Si vacancy defect near the (001) Si/Si2N2O interface, depth 7.8 Å in Si (interface 1), site coordinated by 4 Si; HSE (remark: one site in one model; a nearby site is lower; a lower state of another sort isn't counted; this method missed its lab check); effective correlation energy U (charge +1) 0.13 eV; effective correlation energy U (charge 0) 0.73 eV; effective correlation energy U (charge -1) 0.22 eV
interstitial O near the interface of SiO2 on 4H-SiC(11-20), 0.6 Å into the amorphous SiO2 from interface 1, bonded to 2 Si at charge +2, bonded to 2 Si at charge -2; HISS (remark: one site in one model; its rebonding leaves an atom further out short of a bond; the defect moves or rebonds away from this site; not converged with the cell's size; its depth differs with its charge; the same calculation in HSE06 missed its lab check); effective correlation energy U (charge -1) -0.58 eV
indium vacancy (V_In) in the vicinity of the Al2O3/In0.5Ga0.5As(110) interface, 2.6 Å deep in In0.5Ga0.5As at the lower interface 2, In0.5Ga0.5As(110)/Al2O3, 4 As neighbours; HISS (remark: one site in one model; the defect moves or rebonds away from this site; includes a wider rearrangement of the stack; not converged with the cell's size; an unsure charge correction; the same calculation in HSE06 missed its lab check); effective correlation energy U (charge 0) -2.36 eV
substitutional Ga on an Hf site near the amorphous HfO2/amorphous In3GaZn2O8 interface, 5.8 Å from interface 1 in a-HfO2, coordinated by 6 O; TASK (remark: one site in one model; involves a charge at which the stack's own anions bond to each other; the same calculation in HSE06 missed its lab check); effective correlation energy U (charge 0) -0.51 eV